Simulation summary

Task: estimate the r2SCAN+rVV10 result for AlSiTe3 in C2/m.
Answer: mean atomic volume 29.2 Å^3/atom